Calculated properties

Within HSE06 hybrid DFT, monoclinic Ta₂TeO₈ (P2₁/c, No. 14) (temperature: 300) is found to have a lattice thermal conductivity along the most conductive direction at 300 K from the Boltzmann transport equation with HSE06 of 16.76 W/m-K, a mean lattice contribution to the thermal conductivity at 300 K with all elements monoisotopic (Boltzmann equation, HSE06) of 12.84 W/m-K, a fractional four-phonon scattering rate Γ_4/Γ_tot of heat-carrying phonons at 300 K from the HSE06 Boltzmann transport equation (BTE) of 4.2 %, a phonon MFP at 50% of cumulative κ_L at 300 K from the HSE06 Boltzmann transport equation of 50.9 nm, a lattice contribution to the a-axis thermal conductivity at 300 K (HSE06 + BTE) of 8.29 W/m-K and a lattice thermal conductivity along the b axis at 300 K from the Boltzmann transport equation with HSE06 of 13.33 W/m-K.
orthorhombic Be₃Se₂S (Cmc2₁, No. 36) (temperature: 300) was studied in HSE06 hybrid DFT, where its lattice thermal conductivity along the most conductive direction at 300 K from the Boltzmann transport equation with HSE06 equals 50.61 W/m-K, its mean lattice contribution to the thermal conductivity at 300 K with all elements monoisotopic (Boltzmann equation, HSE06) equals 62.70 W/m-K, its fractional four-phonon scattering rate Γ_4/Γ_tot of heat-carrying phonons at 300 K from the HSE06 Boltzmann transport equation (BTE) equals 3.8 %, its phonon MFP at 50% of cumulative κ_L at 300 K from the HSE06 Boltzmann transport equation equals 277.6 nm, its lattice contribution to the a-axis thermal conductivity at 300 K (HSE06 + BTE) equals 46.34 W/m-K and its lattice thermal conductivity along the b axis at 300 K from the Boltzmann transport equation with HSE06 equals 48.42 W/m-K.
Within HSE06 hybrid DFT, monoclinic Ga₂GeO₅ (C2/m, No. 12) (temperature: 300) is found to have a lattice thermal conductivity along the most conductive direction at 300 K from the Boltzmann transport equation with HSE06 of 23.86 W/m-K, a mean lattice contribution to the thermal conductivity at 300 K with all elements monoisotopic (Boltzmann equation, HSE06) of 13.97 W/m-K, a fractional four-phonon scattering rate Γ_4/Γ_tot of heat-carrying phonons at 300 K from the HSE06 Boltzmann transport equation (BTE) of 4.3 %, a phonon MFP at 50% of cumulative κ_L at 300 K from the HSE06 Boltzmann transport equation of 54.9 nm, a lattice contribution to the a-axis thermal conductivity at 300 K (HSE06 + BTE) of 6.44 W/m-K and a lattice thermal conductivity along the b axis at 300 K from the Boltzmann transport equation with HSE06 of 23.86 W/m-K.
Within HSE06 hybrid DFT, rhombohedral AlBe₂AgO₄ (R3̄m, No. 166) (temperature: 300) is found to have a lattice thermal conductivity along the most conductive direction at 300 K from the Boltzmann transport equation with HSE06 of 81.13 W/m-K, a mean lattice contribution to the thermal conductivity at 300 K with all elements monoisotopic (Boltzmann equation, HSE06) of 63.69 W/m-K, a fractional four-phonon scattering rate Γ_4/Γ_tot of heat-carrying phonons at 300 K from the HSE06 Boltzmann transport equation (BTE) of 7.3 %, a phonon MFP at 50% of cumulative κ_L at 300 K from the HSE06 Boltzmann transport equation of 39.2 nm, a lattice contribution to the a-axis thermal conductivity at 300 K (HSE06 + BTE) of 81.13 W/m-K and a lattice thermal conductivity along the b axis at 300 K from the Boltzmann transport equation with HSE06 of 81.13 W/m-K.
Mg2GeO4 (Fd-3m) (temperature: 300) was studied in HSE06 hybrid DFT, where its lattice thermal conductivity along the most conductive direction at 300 K from the Boltzmann transport equation with HSE06 equals 31.35 W/m-K, its mean lattice contribution to the thermal conductivity at 300 K with all elements monoisotopic (Boltzmann equation, HSE06) equals 32.66 W/m-K, its fractional four-phonon scattering rate Γ_4/Γ_tot of heat-carrying phonons at 300 K from the HSE06 Boltzmann transport equation (BTE) equals 2.5 %, its phonon MFP at 50% of cumulative κ_L at 300 K from the HSE06 Boltzmann transport equation equals 116.0 nm, its lattice contribution to the a-axis thermal conductivity at 300 K (HSE06 + BTE) equals 31.35 W/m-K and its lattice thermal conductivity along the b axis at 300 K from the Boltzmann transport equation with HSE06 equals 31.35 W/m-K.
orthorhombic ZnSrO₂ (Pnma, No. 62) (temperature: 300) was studied in HSE06 hybrid DFT, where its lattice thermal conductivity along the most conductive direction at 300 K from the Boltzmann transport equation with HSE06 equals 6.09 W/m-K, its mean lattice contribution to the thermal conductivity at 300 K with all elements monoisotopic (Boltzmann equation, HSE06) equals 4.98 W/m-K, its fractional four-phonon scattering rate Γ_4/Γ_tot of heat-carrying phonons at 300 K from the HSE06 Boltzmann transport equation (BTE) equals 5.8 %, its phonon MFP at 50% of cumulative κ_L at 300 K from the HSE06 Boltzmann transport equation equals 24.5 nm, its lattice contribution to the a-axis thermal conductivity at 300 K (HSE06 + BTE) equals 4.86 W/m-K and its lattice thermal conductivity along the b axis at 300 K from the Boltzmann transport equation with HSE06 equals 6.09 W/m-K.
Within HSE06 hybrid DFT, zinc-blende ZnS (F-43m) (temperature: 300) is found to have a lattice thermal conductivity along the most conductive direction at 300 K from the Boltzmann transport equation with HSE06 of 35.37 W/m-K, a mean lattice contribution to the thermal conductivity at 300 K with all elements monoisotopic (Boltzmann equation, HSE06) of 39.47 W/m-K, a fractional four-phonon scattering rate Γ_4/Γ_tot of heat-carrying phonons at 300 K from the HSE06 Boltzmann transport equation (BTE) of 17.6 %, a phonon MFP at 50% of cumulative κ_L at 300 K from the HSE06 Boltzmann transport equation of 305.2 nm, a lattice contribution to the a-axis thermal conductivity at 300 K (HSE06 + BTE) of 35.37 W/m-K and a lattice thermal conductivity along the b axis at 300 K from the Boltzmann transport equation with HSE06 of 35.37 W/m-K. As measured, it has a thermal conductivity of 0.27 W/(cm K) (cubic, 300 K).
Within HSE06 hybrid DFT, monoclinic V₃CrRbO₈ (Cm, No. 8) (temperature: 300) (remark: without scattering by spins, k-mesh untested) is found to have a lattice thermal conductivity along the most conductive direction at 300 K from the Boltzmann transport equation with HSE06 of 13.81 W/m-K, a mean lattice contribution to the thermal conductivity at 300 K with all elements monoisotopic (Boltzmann equation, HSE06) of 7.80 W/m-K, a lattice contribution to the a-axis thermal conductivity at 300 K (HSE06 + BTE) of 4.61 W/m-K, a lattice thermal conductivity along the b axis at 300 K from the Boltzmann transport equation with HSE06 of 13.81 W/m-K and a lattice part of the thermal conductivity parallel to c at 300 K (Boltzmann transport theory, HSE06 hybrid DFT) of 4.84 W/m-K.
monoclinic SnPt₂O₆ (P2₁/c, No. 14) was studied in HSE06 hybrid DFT, where its lattice thermal conductivity along the most conductive direction at 300 K from the Boltzmann transport equation with HSE06 equals 18.28 W/m-K.
Within HSE06 hybrid DFT, tetragonal AgTlS₂ (I4̄2d, No. 122) (temperature: 300) is found to have a lattice thermal conductivity along the most conductive direction at 300 K from the Boltzmann transport equation with HSE06 of 2.44 W/m-K, a mean lattice contribution to the thermal conductivity at 300 K with all elements monoisotopic (Boltzmann equation, HSE06) of 2.24 W/m-K, a fractional four-phonon scattering rate Γ_4/Γ_tot of heat-carrying phonons at 300 K from the HSE06 Boltzmann transport equation (BTE) of 39.0 %, a phonon MFP at 50% of cumulative κ_L at 300 K from the HSE06 Boltzmann transport equation of 84.8 nm, a lattice contribution to the a-axis thermal conductivity at 300 K (HSE06 + BTE) of 2.13 W/m-K and a lattice thermal conductivity along the b axis at 300 K from the Boltzmann transport equation with HSE06 of 2.13 W/m-K.
ZnAl2SiN4 (I-42m) (temperature: 300) was studied in HSE06 hybrid DFT, where its lattice thermal conductivity along the most conductive direction at 300 K from the Boltzmann transport equation with HSE06 equals 72.08 W/m-K, its mean lattice contribution to the thermal conductivity at 300 K with all elements monoisotopic (Boltzmann equation, HSE06) equals 74.82 W/m-K, its fractional four-phonon scattering rate Γ_4/Γ_tot of heat-carrying phonons at 300 K from the HSE06 Boltzmann transport equation (BTE) equals 2.3 %, its phonon MFP at 50% of cumulative κ_L at 300 K from the HSE06 Boltzmann transport equation equals 303.5 nm, its lattice contribution to the a-axis thermal conductivity at 300 K (HSE06 + BTE) equals 70.41 W/m-K and its lattice thermal conductivity along the b axis at 300 K from the Boltzmann transport equation with HSE06 equals 70.41 W/m-K.
Within HSE06 hybrid DFT, monoclinic ZnCu₈Pb₃O₈ (C2, No. 5) is found to have a lattice thermal conductivity along the most conductive direction at 300 K from the Boltzmann transport equation with HSE06 of 3.05 W/m-K.